DFT results

At the r2SCAN+U+rVV10 level, FeSn2O2Cl2 (No. 12) shows a ⟨q_Bader⟩(Fe) of 1.39 e, a ⟨q_Bader⟩(Sn) of 1.39 e, a ⟨q_Bader⟩(O) of -1.34 e and a ⟨q_Bader⟩(Cl) of -0.74 e.

At the r2SCAN meta-GGA level, Li2ZrSnSe4 (No. 10) shows a ⟨q_Bader⟩(Li) of 0.91 e, a ⟨q_Bader⟩(Zr) of 2.01 e, a ⟨q_Bader⟩(Sn) of 1.01 e and a ⟨q_Bader⟩(Se) of -1.21 e.

At the r2SCAN meta-GGA level, YPd2Zn3 (No. 191) shows a ⟨q_Bader⟩(Y) of 1.75 e, a ⟨q_Bader⟩(Pd) of -0.88 e and a ⟨q_Bader⟩(Zn) of 0.00 e.

At the r2SCAN meta-GGA level, Eu6Mg7H26 (C2/m) shows a ⟨q_Bader⟩(Eu) of 1.46 e, a ⟨q_Bader⟩(Mg) of 1.66 e and a ⟨q_Bader⟩(H) of -0.78 e.

At the r2SCAN meta-GGA level, CaRh2GeSi (No. 107) shows a ⟨q_Bader⟩(Ca) of 1.42 e, a ⟨q_Bader⟩(Rh) of -0.86 e, a ⟨q_Bader⟩(Ge) of -0.16 e and a ⟨q_Bader⟩(Si) of 0.47 e.

At the r2SCAN meta-GGA level, Ca2Au3ZnGe4 (No. 115) shows a ⟨q_Bader⟩(Ca) of 1.46 e, a ⟨q_Bader⟩(Au) of -0.97 e, a ⟨q_Bader⟩(Zn) of 0.26 e and a ⟨q_Bader⟩(Ge) of -0.07 e.

According to r2SCAN+rVV10, La6Ge2BiTe3 (No. 12) has a ⟨q_Bader⟩(La) of 1.56 e, a ⟨q_Bader⟩(Ge) of -1.91 e, a ⟨q_Bader⟩(Bi) of -1.56 e and a ⟨q_Bader⟩(Te) of -1.34 e.

According to r2SCAN+rVV10, TlBa3I2 (No. 71) has a ⟨q_Bader⟩(Tl) of -1.89 e, a ⟨q_Bader⟩(Ba) of 1.24 e and a ⟨q_Bader⟩(I) of -0.92 e.

At the r2SCAN meta-GGA level, V2RuN (No. 194) shows a ⟨q_Bader⟩(V) of 1.29 e, a ⟨q_Bader⟩(Ru) of -0.88 e and a ⟨q_Bader⟩(N) of -1.71 e.

At the r2SCAN meta-GGA level, Nd2W2O7(TeO3)2 (No. 2) shows a ⟨q_Bader⟩(Nd) of 2.34 e, a ⟨q_Bader⟩(W) of 3.07 e, a ⟨q_Bader⟩(Te) of 2.39 e and a ⟨q_Bader⟩(O) of -1.20 e.

According to r2SCAN meta-GGA, MgTeO3 (No. 62) has a ⟨q_Bader⟩(Mg) of 1.77 e, a ⟨q_Bader⟩(Te) of 2.35 e and a ⟨q_Bader⟩(O) of -1.37 e.

At the r2SCAN meta-GGA level, SrCa4Co2N4 (P4/ncc) shows a ⟨q_Bader⟩(Sr) of 1.43 e, a ⟨q_Bader⟩(Ca) of 1.42 e, a ⟨q_Bader⟩(Co) of 0.02 e and a ⟨q_Bader⟩(N) of -1.79 e.

According to r2SCAN+rVV10, C15H13ClN2O2 (No. 2) has a ⟨q_Bader⟩(C) of 0.20 e, a ⟨q_Bader⟩(H) of 0.10 e, a ⟨q_Bader⟩(O) of -1.20 e, a ⟨q_Bader⟩(N) of -0.83 e and a ⟨q_Bader⟩(Cl) of -0.25 e.

At the r2SCAN+rVV10 level, La2MgN (No. 160) shows a ⟨q_Bader⟩(La) of 1.16 e, a ⟨q_Bader⟩(Mg) of -0.52 e and a ⟨q_Bader⟩(N) of -1.80 e.

At the r2SCAN meta-GGA level, Pd6Te (No. 166) shows a ⟨q_Bader⟩(Pd) of -0.07 e and a ⟨q_Bader⟩(Te) of 0.44 e.

According to r2SCAN meta-GGA, Sr3Mg3Al8 (No. 71) has a ⟨q_Bader⟩(Sr) of 1.27 e, a ⟨q_Bader⟩(Mg) of 0.97 e and a ⟨q_Bader⟩(Al) of -0.84 e.

At the r2SCAN meta-GGA level, BaY2Ge3O10 (No. 11) shows a ⟨q_Bader⟩(Ba) of 1.67 e, a ⟨q_Bader⟩(Y) of 2.29 e, a ⟨q_Bader⟩(Ge) of 2.46 e and a ⟨q_Bader⟩(O) of -1.36 e.

At the r2SCAN+rVV10 level, Sr3CaSb2S (Immm) shows a ⟨q_Bader⟩(Sr) of 1.43 e, a ⟨q_Bader⟩(Ca) of 1.42 e, a ⟨q_Bader⟩(Sb) of -2.08 e and a ⟨q_Bader⟩(S) of -1.56 e.

According to r2SCAN meta-GGA, Sc2ZrGa (P4/mmm) has a ⟨q_Bader⟩(Sc) of 1.23 e, a ⟨q_Bader⟩(Zr) of -0.88 e and a ⟨q_Bader⟩(Ga) of -1.58 e.

According to r2SCAN meta-GGA, Y3Pd8Cu (No. 160) has a ⟨q_Bader⟩(Y) of 1.75 e, a ⟨q_Bader⟩(Pd) of -0.64 e and a ⟨q_Bader⟩(Cu) of -0.12 e.

At the r2SCAN+U level, Sr4ScV3O12 (No. 139) shows a ⟨q_Bader⟩(Sr) of 1.63 e, a ⟨q_Bader⟩(Sc) of 2.06 e, a ⟨q_Bader⟩(V) of 2.28 e and a ⟨q_Bader⟩(O) of -1.29 e.

According to r2SCAN meta-GGA, CaTi4(AsO4)6 (No. 148) has a ⟨q_Bader⟩(Ca) of 1.69 e, a ⟨q_Bader⟩(Ti) of 2.44 e, a ⟨q_Bader⟩(As) of 2.91 e and a ⟨q_Bader⟩(O) of -1.21 e.

According to r2SCAN+rVV10, AgZn2Cl5 (Cmcm) has a ⟨q_Bader⟩(Ag) of 0.59 e, a ⟨q_Bader⟩(Zn) of 1.17 e and a ⟨q_Bader⟩(Cl) of -0.59 e.

According to r2SCAN+rVV10, C20H12CuN2O4 (No. 15) has a ⟨q_Bader⟩(N) of -1.33 e, a ⟨q_Bader⟩(H) of 0.10 e, a ⟨q_Bader⟩(Cu) of 1.16 e, a ⟨q_Bader⟩(C) of 0.26 e and a ⟨q_Bader⟩(O) of -1.23 e.